Simulation summary

NaCl-type cadmium selenide by HSE06+D3(BJ) => energy relative to the NiAs type structure -33.37 meV/atom
tin telluride (No. 194), starting prototype: wurtzite by OFR2 (remark: doubtful: it includes the strain energy of another functional's geometry) => energy relative to the NiAs type structure 109.5 meV/atom
rock salt scandium phosphide (No. 225) by PET-OMAD-S (machine-learned potential) => energy relative to the NiAs type structure -148.2 meV/atom